{"compound": "HfO4Zr", "space_group": "Pc, monoclinic", "system": "Ga incorporated on the Hf sublattice paired with Ta incorporated on the Hf sublattice, polar orthorhombic phase, Hf and Zr in alternate (001) planes, charge -1, spin 1/2, about C1 symmetry, nucleus: Zr with 7 O at 2.08 to 2.29 Å, 3.39 Å from the atom with the most spin", "method": "DD-PBE0 on HSE06 geometries", "Voronoi spin population of the atom [electrons]": 0.012}
{"compound": "monoclinic HfO2", "system": "Ca incorporated on the Hf sublattice paired with W incorporated on the Hf sublattice, charge +1, spin 1/2, about C1 symmetry, nucleus: Hf with 7 O at 2.04 to 2.23 Å, 2.22 Å from the atom with the most spin", "method": "HSE06", "remark": "this charge is never the stable one", "Voronoi spin population of the atom [electrons]": -0.011, "integrated p spin density inside the atomic PAW sphere [electrons]": -0.001, "integrated d spin density inside the atomic PAW sphere [electrons]": -0.011}
{"compound": "3C-CSi", "space_group": "F-43m, cubic", "system": "Ag incorporated on the Si sublattice, 3C polytype, charge +1, spin 1, about C3v symmetry, nucleus: Si with 4 C at 1.87 to 1.89 Å, 3.76 Å from the atom with the most spin, mean of 3 alike", "method": "r2SCAN on HSE06 geometries", "Voronoi spin population of the atom [electrons]": 0.004}